PW91 gives NaLiTiCoO4 (Cm) (+4.5% shear strain between [001] and [010]) a calculated bandgap energy of 0.21 eV.